DFT (r2SCAN) run on orthorhombic ReRh (Pnma, #62) finished: resistivity at 300 K = 15 μΩ cm